a-In–Ga–Zn–O with cation ratio In:Ga:Zn = 1:3:2, O atom (neighbours Ga at 1.81 Å (which has 4 O), Ga at 1.82 Å (4 O); 3.42 Å from the defect) at an O vacancy holding one H (charge -1; as H on metal; the missing O was bonded to 1 In, 1 Ga and 1 Zn; nearest metals Zn at 1.5 Å, Ga at 1.6 Å, In at 2.4 Å, Ga at 3.1 Å and Zn at 3.3 Å)
functional: HSE06 ΔSCF on r2SCAN geometries
remark: not checked against measurements; a learned potential made the glass; the structure isn't a minimum in HSE06; metals trap two of the electrons, and in HSE06 such forms are almost never as stable as charge +1; without the cell's charged background, about 0.2 eV higher per unit of positive charge
core-level O 1s binding-energy shift (relative to its element's mean in the defect-free film): -0.68 eV